{"formula": "*CFC(O)O → *CC(O)O + *F over Ir(111)", "xc": "rev-vdW-DF2", "remark": "this method missed its lab check", "forward activation barrier from the adsorbed reactant [eV]": 0.57}